r2SCAN run on InN5TiZr2 [P21] finished: ΔH_f = -1.30 eV atom⁻¹